We ran DFT-r2SCAN on orthorhombic DyFe₂B₂ (space group Fddd) (remark: 4f moments left out) and found that its net moment per magnetic atom from an unconstrained noncollinear calculation is 0.00 Bohr magnetons and its magnetisation with non-collinear order allowed is 0.00 T.